DFT results

| Compound | Case | Method | Near-Fermi-level density of states (DOS, window half-width ≈ 0.4 eV) [states/eV per atom] |
|---|---|---|---|
| TaSe2 | Sb atom occupying a Ta lattice site in a sheet, 14.3% Sb doping | revPBE | 0.434 |
| zeta-Nb4C3 | - | GGA-PBE | 0.347 |